Calculated properties

Compound  Space group  Case  Theory  Result
Ga₅P₂AsSb₂  Imm2  -  DFT-HSE06  a 4.085 Å; unit-cell edge length b 4.085 Å; c 28.90 Å; crystallographic density Dx 5.021 g/cm^3; average nearest-neighbor distance 2.469 Å; minimum interatomic distance 2.423 Å
sulvanite-type Cu3VTe4  P-43m  W substituting for V, 1 in 4  DFT-r2SCAN  a 5.907 Å; ⟨dNN⟩ (dopant site, 4-fold coordination) 2.601 Å; change in average atomic volume 0.107 %